Formula & Method & Energy relative to the Fd-3m structure [meV/atom] \\
\hline
calcium titanate-type magnesium aluminate & rigid-ion Morse (force field) & 5.73 \\